Calculated properties

harmonic transition-state theory on optB88-vdW//rev-vdW-DF2 gives the elementary step Rh(cyclo[C(CHCH3)CHCHCHCH])(COD)* → Rh(COD)* + cyclo[C(CHCH3)CHCHCHCH]* over Rh(211) (cod: 1,5-cyclooctadiene) (remark: the same calculation in rev-vdW-DF2 missed its lab check on barriers) a log10 of the backward rate constant in site⁻¹ s⁻¹ at 300 °C and unit coverages of 0.8. harmonic transition-state theory on RPBE//rev-vdW-DF2 gives the reaction Ru(cymene)* → Ru(cyclo[C(CH(CH3)2)CHCHC(CH2)CHCH])* + H* on Ru(0001) (cymene: p-cymene) (remark: an adsorbate's ring lies on the surface, and has nearly left its metal) a log10 of the backward rate constant in site⁻¹ s⁻¹ at 300 °C and unit coverages of 9.2. harmonic transition-state theory on rev-vdW-DF2 predicts that the reaction MoOCl4* → MoOCl3* + Cl* on Mo(110) precovered with 8.0 Cl per nm² (1.12 nm² cell) (remark: this method missed its lab check on clean surfaces' barriers; the layer rearranges into a higher form than its reference, and a lower one may exist; only an estimate, as no saddle converged) has a log10 of the backward rate constant in site⁻¹ s⁻¹ at 300 °C and unit coverages of 10.1.